Computed values

rhombohedral barium lutetium bismuth oxide Ba2LuBiO6 (R-3) by G0W0 with spin-orbit coupling → computed band gap 3.5 eV
orthorhombic Mn-Fe compound Mn3Fe(110) surface (Pmmm) by r2SCAN meta-GGA → adsorption energy of O by r2SCAN -1.426 eV